tBuCOOH adsorbed on amorphous SiO2 with 4.1 Si-CH3 per nm², coverage 0.69 per nm², reacted: C6H13O2 (with CH3 from the surface, on Si) / HSE06-D3//r2SCAN+rVV10 (remark: not checked against measurements; one small patch, and a learned potential made the glass; other products may be lower) / reaction energy for chemisorption from the gas, with reaction at the surface (negative = exothermic): -1.06 eV
XeF2 adsorbed on Si(110), with one H on each top Si atom, coverage 0.80 per nm², reacted: split into Xe (unbound) and 2 × F (on Si), 2 Xe-F bonds opened / HSE06-D3//r2SCAN+rVV10 (remark: not checked against measurements; other products may be lower) / reaction energy for chemisorption from the gas, with reaction at the surface (negative = exothermic): -6.37 eV